r2SCAN gives the (100) surface plane of tetragonal LiY₃Te₄ (I4/mmm) (remark: on (100), next to Y) a dissociation barrier of adsorbed NH₃ (r2SCAN) of 1.56 eV, a NH₃ dissociation barrier starting from the gas-phase molecule at the r2SCAN level of 0.54 eV, a r2SCAN energy of NH₃ fragments coadsorbed on neighboring sites of -1.00 eV and a NH₃ dissociation TS energy (r2SCAN) of 0.544 eV.